Simulation summary

Formula; Case; Method; Remark; log10[k(800 °C)/s⁻¹], starting from the adsorbed state; log10[k(1000 °C)/s⁻¹], starting from the adsorbed state
clean Si(001)-2×1 at an in-plane strain of +3.0%; "reaction Si2H6(g) → SiH3* + SiH3* (dissociative adsorption; the two halves go to facing atoms of two dimer rows) at whichever two nearby dimer atoms give the lowest path (bare Si and bare Si), 2.51 nm² supercell"; transition-state theory on r²SCAN+rVV10; "this method missed its lab check on barriers; a bare dimer is flat rather than buckled in some state; a barrierless path may exist; a spin crossing wasn't calculated; on this stretched face a flat dimer may be lower"; 10.5; 10.9